Computed values

Compound	Symmetry	Case	Method	Remark	Result
amorphous Ga-Zn mixed oxide with a molar Ga-to-Zn ratio of 1:1	-	O atom (neighbours Ga at 1.82 Å (which has 4 O), Ga at 1.84 Å (4 O), Zn at 2.01 Å (4 O); 2.84 Å from the defect) at an O vacancy holding one H (charge +1; as H on metal; the missing O was bonded to 2 Ga and 1 Zn; nearest metals Ga at 1.8 Å, Zn at 2.0 Å, Ga at 2.8 Å, Ga at 3.5 Å and Ga at 3.6 Å)	LAK on r2SCAN geometries	such values missed their lab check; a learned potential made the glass; the sign means little, as η is near 1	¹⁷O quadrupolar coupling constant C_Q -3.64 MHz; electric-field-gradient (EFG) asymmetry η 0.92
aqueous reaction Si(OH)3-NHSiH3 + F⁻ (Si–N cleavage, SiN_x cluster model)	-	associative attack at 1 molar etchant, with 4 more water molecules included explicitly	ωB97M-V/C-PCM//B3LYP-D4	this method missed its lab check; in ωB97M-V/SMD it lies below a neighboring minimum, so is no barrier from that side	free energy of the third activated complex (H transfer) relative to the sum of the individual reactant free energies at 25 °C 47.2 kJ mol⁻¹; ΔG(isolated reactants → Si–N cleavage TS4) at 25 °C 32.7 kJ mol⁻¹
single Ni interstitial in amorphous SiO2 containing one OH group for every six Si atoms	-	total charge +1, EF halfway between the band edges, sample mean over cells with the metal at each cell's lowest-energy site	PBEsol on r2SCAN geometries	not checked against measurements; the glass is a bond-switching model	formation energy in the Ni-rich limit (bulk Ni reference) 2.62 eV; solution energy relative to a free nickel atom -2.84 eV
the reaction HCHO* → CH2* + O* on Al/Ru-terminated RuAl(110)	-	-	RPBE//rev-vdW-DF2	-	activation energy (Ea) relative to the adsorbed reactant state 0.77 eV; transition-state energy relative to the gas-phase reactant -0.13 eV
HfO2	Pca21	Sr–Ta complex (Sr_Hf–Ta_Hf), charge -2, spin 1/2, about C1 symmetry, nucleus: Hf with 7 O at 2.04 to 2.26 Å, 3.46 Å from the atom with the most spin	r2SCAN on HSE06 geometries	the electron may be partly the host's own	integrated spin magnetization in the atom's Voronoi volume 0.007 electrons
H interstitial near the Ge(001) interface with SiO2	-	0.4 Å inside a-SiO2 from interface 2, O coordination number 1 (q = +1) and 1 (q = -1)	HSE06 hybrid DFT	one site in one model; shallow levels aren't counted; includes a wider rearrangement of the stack; its rebonding leaves an atom further out short of a bond; the H stays a proton, with its electrons on the stack's own atoms; its depth differs with its charge	equilibrium charge state at EF = E_VBM of Ge 1 e; equilibrium charge state at EF = EC in Ge -1 e
4H-SiC	P63mc	Sc–H complex (Sc_Si–H_i), global-minimum configuration found for each charge state	HSE06 hybrid DFT	not checked against measurements	relaxation volume ΔV_rel of the 0 charge state 10.9 Å3; formation energy sensitivity to equibiaxial tensile strain in the (001) plane for the defect with charge 0, ∂E_form/∂ε -328 meV/%; strain derivative of the defect formation energy for uniaxial stress along [100] (tensile strain positive), charge state 0, minimum over defect orientations -140 meV/%; strain derivative of the defect formation energy for uniaxial stress along [100] (tensile strain positive), charge state 0, maximum over defect orientations -125 meV/%
bare AlN(10-10) surface	-	C atom (bonded to O and W; C-O 1.14 Å, C-W 2.05 Å; one of 2 alike) of intact adsorbed W(CO)6, surface concentration Γ = 1.08 nm⁻²	r2SCAN ΔSCF on r2SCAN+rVV10 geometries	its lab check passed, but had no case like this; at best metastable, as a reacted form is lower; a bond of the surface opens	C 1s binding energy (referenced to the vacuum level of the adsorbate-free surface, calibrated to one measured line) 290.63 eV